First-principles data

## Ge, substitutional bismuth (BiGe), q = +1
DFT (r2SCAN) results
Bi-Ge bond length (4 nearest Ge atoms): 2.70 angstrom
Bi–Ge bond-stretching stiffness for each of the 4 Ge atoms closest to Bi: 6.3 eV/Å²